DFT results

Zr2Ir2In (P4/mbm) / r2SCAN, from the Fermi surface / average plasma frequency ωp 4.26 eV
Hf3ZrN4 (P63/mmc) / r2SCAN, from the Fermi surface / average plasma frequency ωp 3.95 eV